First-principles data

a-InGaZnO (In:Ga:Zn = 1:2:1), Zn atom (bonded to 4 O at 1.93 to 2.04 Å) (the lower in coupling of 2 such), defect-free, melt-quenched sample 5 | r²SCAN with semicore states (remark: such values missed their lab check; a learned potential made the glass) | QCC C_Q for Zn-67 13.2 MHz
a-InGaZnO (In:Ga:Zn = 2:1:3), Zn atom (bonded to 4 O; 2.42 Å from the defect) at an O vacancy (charge +2; the missing O was bonded to 2 Ga and 2 Zn; nearest metals Ga at 2.1 Å, Zn at 2.2 Å, Zn at 2.4 Å, Ga at 2.4 Å and Zn at 3.2 Å) | r2SCAN (remark: such values missed their lab check; a learned potential made the glass) | QCC C_Q for Zn-67 -21.4 MHz | η (EFG) 0.18
amorphous In-Zn oxide (In:Zn = 1:3), Zn atom (bonded to 5 O; to 4 O without the defect; 3.95 Å from the defect) at an O vacancy holding two H (charge 0; as two H on metals; the missing O was bonded to 1 In and 3 Zn; nearest metals In at 2.0 Å, Zn at 2.1 Å, Zn at 2.1 Å, Zn at 2.3 Å and In at 3.3 Å) | HSE06 on r²SCAN geometries (remark: such values missed their lab check; a learned potential made the glass) | QCC C_Q for Zn-67 -22.3 MHz
a-InGaZnO (In:Ga:Zn = 1:3:2), Zn atom (bonded to 5 O; 3.36 Å from the defect) at an O vacancy with one H 3.8 Å away (charge -1; as H on metal; the missing O was bonded to 3 Ga; the metals nearest to the vacant site are Ga at 1.4 Å, In at 2.1 Å, Zn at 2.4 Å, Ga at 3.3 Å and Ga at 3.4 Å) | HSE06 on r²SCAN geometries (remark: such values missed their lab check; a learned potential made the glass; metals trap two of the electrons, and in HSE06 such forms are almost never as stable as charge +1) | QCC C_Q for Zn-67 -11.0 MHz
amorphous gallium zinc oxide with an atomic Ga:Zn ratio of 2:1, Zn atom (bonded to 3 O; to 4 O without the defect; 2.36 Å from the defect) at interstitial H (charge -1; as H on metal; nearest metals Ga at 1.5 Å, Zn at 2.4 Å, Ga at 2.5 Å, Ga at 2.9 Å and Ga at 3.3 Å) | r2SCAN (remark: such values missed their lab check; a learned potential made the glass; usually not the lowest form at this charge) | QCC C_Q for Zn-67 55.8 MHz | η (EFG) 0.23
a-InGaZnO (In:Ga:Zn = 1:3:6), Zn atom (neighbours O at 1.86 and 1.86 Å; H at 1.58 Å; nearest metal Zn at 2.99 Å; 1.58 Å from the defect) at an O vacancy holding one H (charge +1; as H on metal; the missing O was bonded to 1 Ga and 3 Zn; nearest metals Zn at 1.7 Å, Zn at 2.1 Å, Ga at 2.7 Å, Zn at 2.7 Å and Ga at 3.5 Å) | r2SCAN (remark: such values missed their lab check; a learned potential made the glass) | QCC C_Q for Zn-67 58.2 MHz | η (EFG) 0.14
amorphous indium zinc oxide with an atomic In:Zn ratio of 1:2, Zn atom (bonded to 4 O; 3.20 Å from the defect) at an O vacancy holding one H (charge -1; as H on metal; the missing O was bonded to 4 Zn; nearest metals Zn at 1.7 Å, Zn at 1.8 Å, Zn at 2.3 Å, Zn at 3.2 Å and Zn at 3.4 Å) | HSE06 on r²SCAN geometries (remark: such values missed their lab check; a learned potential made the glass; it may ionize in a larger cell; metals trap two of the electrons, and in HSE06 such forms are almost never as stable as charge +1; includes a lasting rearrangement of the glass) | QCC C_Q for Zn-67 -16.6 MHz
amorphous gallium zinc oxide with an atomic Ga:Zn ratio of 1:2, Zn atom (bonded to 4 O at 1.89 to 2.05 Å), defect-free, melt-quenched sample 7 | LAK on r²SCAN geometries (remark: such values missed their lab check; a learned potential made the glass) | QCC C_Q for Zn-67 21.1 MHz
amorphous gallium zinc oxide with an atomic Ga:Zn ratio of 1:5, Zn atom (bonded to 4 O; 3.47 Å from the defect) at an O vacancy holding one H (charge +1; as H on metal; the missing O was bonded to 1 Ga and 2 Zn; nearest metals Ga at 1.7 Å, Zn at 1.9 Å, Zn at 2.1 Å, Ga at 3.2 Å and Zn at 3.2 Å) | r2SCAN (remark: such values missed their lab check; a learned potential made the glass) | QCC C_Q for Zn-67 -16.5 MHz | η (EFG) 0.87
amorphous indium zinc oxide with an atomic In:Zn ratio of 1:1, Zn atom (bonded to 3 O; to 4 O without the defect; 1.70 Å from the defect) at an O vacancy (charge 0; the missing O was bonded to 2 In and 2 Zn; nearest metals Zn at 1.7 Å, In at 1.8 Å, In at 2.1 Å, Zn at 2.3 Å and Zn at 3.0 Å) | LAK on r²SCAN geometries (remark: such values missed their lab check; a learned potential made the glass; the sign means little, as η is near 1) | QCC C_Q for Zn-67 18.1 MHz
amorphous In-Zn oxide (In:Zn = 1:5), Zn atom (bonded to 4 O; 3.48 Å from the defect) at an O vacancy holding one H (charge +1; as H on metal; the missing O was bonded to 2 In and 2 Zn; nearest metals Zn at 2.0 Å, Zn at 2.0 Å, In at 2.2 Å, In at 2.9 Å and Zn at 3.2 Å) | LAK on r²SCAN geometries (remark: such values missed their lab check; a learned potential made the glass) | QCC C_Q for Zn-67 -15.1 MHz
a-InGaZnO (In:Ga:Zn = 5:1:3), Zn atom (bonded to 4 O; 2.68 Å from the defect) at interstitial H (charge -1; as H on metal; nearest metals In at 1.8 Å, In at 1.9 Å, Zn at 2.7 Å, Zn at 3.4 Å and In at 3.4 Å) | LAK on r²SCAN geometries (remark: such values missed their lab check; a learned potential made the glass; usually not the lowest form at this charge; includes a lasting rearrangement of the glass) | QCC C_Q for Zn-67 17.8 MHz
a-InGaZnO (In:Ga:Zn = 2:1:2), Zn atom (bonded to 4 O at 1.91 to 2.02 Å) (the 3rd highest in coupling of 3 such), defect-free, melt-quenched sample 6 | LAK on r²SCAN geometries (remark: such values missed their lab check; a learned potential made the glass) | QCC C_Q for Zn-67 -19.0 MHz
a-InGaZnO (In:Ga:Zn = 3:1:1), Zn atom (bonded to 4 O; 3.85 Å from the defect) at an O vacancy (charge 0; the missing O was bonded to 2 In and 2 Zn; nearest metals Zn at 1.6 Å, Zn at 1.8 Å, In at 1.8 Å, In at 2.5 Å and Zn at 3.7 Å) | HSE06 on r²SCAN geometries (remark: such values missed their lab check; a learned potential made the glass; the sign means little, as η is near 1) | QCC C_Q for Zn-67 21.6 MHz
a-InGaZnO (In:Ga:Zn = 5:1:6), Zn atom (bonded to 5 O at 1.97 to 2.20 Å), defect-free, melt-quenched sample 5 | LAK on r²SCAN geometries (remark: such values missed their lab check; a learned potential made the glass) | QCC C_Q for Zn-67 7.3 MHz
amorphous indium zinc oxide with an atomic In:Zn ratio of 2:1, Zn atom (bonded to 4 O; 3.00 Å from the defect) at an O vacancy holding one H (charge -1; as H on metal; the missing O was bonded to 3 In; nearest metals In at 1.9 Å, In at 2.0 Å, In at 2.7 Å, Zn at 3.0 Å and Zn at 3.1 Å) | r2SCAN (remark: such values missed their lab check; a learned potential made the glass; it may ionize in a larger cell; metals trap two of the electrons, and in HSE06 such forms are almost never as stable as charge +1) | QCC C_Q for Zn-67 -17.4 MHz | η (EFG) 0.66